{"formula": "Cu(111) substrate under thermal ALD of Cu (Cu(hfac)(cod) dose, then N2H4)", "case": "doses: 10 Pa for 2 s then 100 Pa for 10 s, with 5 s purges, cod: 1,5-cyclooctadiene, hfac: hexafluoroacetylacetonate", "xc": "a mean-field microkinetic model on optB88-vdW//rev-vdW-DF2 (worse than guessing on published processes)", "remark": "this model missed its lab check; the precursor already loosens a ligand as it lands; the model has no sink for the precursor's carbon, so any that stays limits growth; self-limited growth, with solid C favoured; growth that counts as self-limited may still rise with the dose", "net Cu gain per ALD cycle at a substrate temperature of 400 °C [atoms/nm²]": 1.9}